Simulation summary

We ran DFT-PBEsol on yttrium cobalt germanide (YCoGe₂) in Cmcm and found that its unit-cell parameter a is 4.0867 Å, its lattice parameter b is 16.3576 Å and its length of lattice vector c is 4.108 Å.
We ran DFT-r2SCAN on polar orthorhombic (Pca21) ZrO2 with Mg on 3.12% of the cation sites, compensating vacancies on 1.56% of the O sites and uncompensated vacancies on 1.56% of the O sites (stress-free, one quasi-random Zr31MgO62 cell) (remark: not checked against measurements) and found that its a lattice parameter is 5.271 Å, its lattice constant b is 5.067 Å and its unit-cell dimension along the c axis is 5.101 Å.
We ran DFT (LDA) on lithium and indium co-doped ZnO, hexagonal BN-like polymorph with planarity enforced, 25% and 25% of cation sites respectively (zero pressure, one Zn₂₄Li₁₂In₁₂O₄₈ SQS) (remark: not checked against measurements) and found that its a lattice parameter is 3.454 Å and its unit-cell dimension along the c axis is 4.421 Å.
When zinc-blende-type Zn₀.₆₇Mg₀.₃₃O alloyed with Al, with cation-site fractions of 8.33% Al and 4.17% compensating vacancies (zero pressure, one Zn₂₆Mg₁₆Al₄O₄₈ SQS) is calculated with DFT (LDA) (remark: not checked against measurements), the a lattice parameter is 4.480 Å.
When wurtzite ZnO with 25% Na and 25% In on the cation sublattice (zero pressure, one Zn₂₄Na₁₂In₁₂O₄₈ SQS) is calculated with DFT-HSE06 (remark: not checked against measurements), the a lattice parameter is 3.434 Å and the unit-cell dimension along the c axis is 5.297 Å.
When calcium and silicon co-doped GaN, hexagonal BN-like polymorph with planarity enforced, 8.33% and 8.33% of cation sites respectively (lattice-matched in plane to wurtzite (0001), biaxially strained by +2%, one SQS supercell (Ga₄₀Ca₄Si₄N₄₈)) is calculated with r2SCAN+rVV10 (remark: not checked against measurements), the a lattice parameter is 3.265 Å and the unit-cell dimension along the c axis is 4.809 Å.
When ZrO₂ in the polar orthorhombic Pca2_1 structure with Sr replacing 3.12% of the cations and O vacancies on 1.56% (compensating) and 1.56% (uncompensated) of the O sites (zero pressure, one Zr₃₁SrO₆₂ SQS) is calculated with DFT (LDA) (remark: not checked against measurements), the a lattice parameter is 5.217 Å, the lattice constant b is 5.017 Å and the unit-cell dimension along the c axis is 5.048 Å.
When halite-structure MgO with 1 Al on the Mg sublattice and 1 N on the O sublattice, 16 formula units per cell (lowest-energy configuration found, zero stress, space group I4mm, pseudocubic axes with a ≤ b ≤ c) is calculated with DFT (LDA) (remark: not checked against measurements), the unit cell parameter a is 4.157 Å, the lattice parameter b is 4.160 Å, the length of lattice vector c is 4.160 Å and the volume per formula unit is 17.98 Å3.
When wurtzite Zn0.67Mg0.33O with In on 4.17% of the cation sites and compensating vacancies on 2.08% of the cation sites (stress-free, one quasi-random Zn29Mg16In2O48 cell) is calculated with DFT-HSE06 (remark: not checked against measurements), the a lattice parameter is 3.283 Å and the unit-cell dimension along the c axis is 5.145 Å.
When cubic zinc-blende Al₀.₆₇Sc₀.₃₃N with 8.33% of the cations substituted by Zn and 8.33% by Si (zero pressure, one Al₂₄Sc₁₆Si₄Zn₄N₄₈ SQS) is calculated with DFT (LDA) (remark: not checked against measurements), the a lattice parameter is 4.490 Å.
When cubic zinc-blende GaN with 12.5% of the cations substituted by Li and 12.5% by Ta (zero pressure, one Ga₃₆Li₆Ta₆N₄₈ SQS) is calculated with DFT (LDA) (remark: not checked against measurements), the a lattice parameter is 4.503 Å.
When B1-phase GaN with Ca occupying 25% and Ge occupying 25% of cation sites (zero pressure, one Ga₂₄Ca₁₂Ge₁₂N₄₈ SQS) is calculated with DFT-PBEsol (remark: not checked against measurements), the a lattice parameter is 4.449 Å.